Simulation summary

Pb₄TeS₃ in #221; PBEsol (remark: doubtful: the cell and its end members may not have kept one structure); energy of mixing ΔE_mix (reference states: PbS and PbTe, both in space group Fm3̄m) 76.00 meV/atom
Pb₄Te₃S in #221; PBEsol (remark: doubtful: the cell and its end members may not have kept one structure); energy of mixing ΔE_mix (reference states: PbS and PbTe, both in space group Fm3̄m) 61.42 meV/atom
Pb₂TeS in #123; MACE-MPA-0 (machine-learned potential) (remark: doubtful: the cell and its end members may not have kept one structure); energy of mixing ΔE_mix (reference states: PbS and PbTe, both in space group Fm3̄m) 79.63 meV/atom